Compound, Case, Theory, Remark, "Isotropic C-13 hyperfine parameter of the atom with the largest spin population, charge 0 [MHz]"
interstitial H near the interface of SiO2 on the polar faces of 4H-SiC, "C-face (000-1) 4H-SiC/a-SiO2 interface 2, 3.1 Å on the SiO2 side, bonded to 1 O in the +1 state and to 1 O in the -1 state", HSE06 hybrid DFT, "one site in one model; its rebonding leaves an atom further out short of a bond; the H stays a proton, with its electrons on the stack's own atoms; this method missed its lab check", 100.5